Simulation summary

Compound, Symmetry, Case, Method, Result, experiment
AgO, -, "(101) surface slab, approx. thickness 8 Å, N instead of the outermost O", GGA-PBEsol, E_vac − E_F 5.51 eV, -
Sb8S6TeSe5, "Pm, #6", -, MACE-MPA-0+D3(BJ) (machine-learned potential), mean atomic volume 26.2 Å3/atom, -
2H-AlN, -, "(11-20) facet, 9.4 Å thick layer", GGA-PBEsol, calculated VBM–CBM gap 2.90 eV, "bulk AlN (adamantine, P63mc): band gap = 6.2 eV (300 K)"
InGaSSe, "R3m, #160", -, LDA (VWN), conduction-band effective mass 0.09 m_0, -
CdI2-type HfSe2, -, "two-dimensional structure, 4 layers thick", DFT-LDA, cleavage energy 0.32 J/m^2, -
Hf3SnS8, "P-3m1, #164", -, r2SCAN+D3(BJ), mean atomic volume 22.7 Å3/atom, -
NbSiAs, "P4/nmm, #129", "(100) facet, 5.2 Å thick layer", r2SCAN+D3(BJ)-ATM, density of states N(E) averaged over approximately E_F ± 0.2 eV 0.682 states/eV per atom, -
VNbO4, "I4_1md, #109", "(110) facet, 9.4 Å thick layer", SevenNet-0 (machine-learned potential), surface energy γ 0.81 J/m^2, -